First-principles data

[HSE06 ΔSCF on r²SCAN+rVV10 geometries] bare α-Al2O3(0001), surface Al atom (bonded to 5 O; 0.6 Å below the adsorbate-free surface's top heavy atom) beside reacted Ta(NMe2)5 (split into C8H24N4Ta (on Al and O) and C2H6N (on Al)), coverage 0.73 per nm² (remark: its lab check passed, but had no case like this; other products may be lower): Al 2p3/2 core-level shift with respect to the substrate line = -0.47 eV